Calculated properties

Task: estimate the r2SCAN on r2SCAN+rVV10 geometries result for an unsupported 12-cation-layer HfO2 (100) slab cleaved from the tetragonal P42/nmc phase (pristine surface, indexed using lattice parameters 3.6, 3.6 and 5.2 Å) (remark: not checked against measurements).
Answer: energy of the crystal that it was cut from relative to the bulk monoclinic (P21/c) phase 147.5 meV per cation

Task: estimate the one-shot HSE06 on r2SCAN+rVV10 orbitals and geometries result for a free-standing (100) film of 8 cation layers cut from tetragonal (P42/nmc) ZrO2 (indexed on a 3.6 × 3.6 × 5.2 Å cell, 2×1 cell, bare) (remark: not checked against measurements).
Answer: energy of the crystal that it was cut from relative to the bulk monoclinic (P21/c) phase 96.6 meV per cation

Task: estimate the PBEsol on r2SCAN+rVV10 geometries result for a slab model of the antipolar orthorhombic Pbca Hf0.5Zr0.5O2 (210) surface (free-standing, 3 cation layers) (orientation given in the axes of a 10.0 × 5.2 × 5.1 Å cell, Hf planes alternating with Zr planes, both faces clean) (remark: not checked against measurements).
Answer: energy of the crystal that it was cut from relative to the bulk monoclinic (P21/c) phase 41.1 meV per cation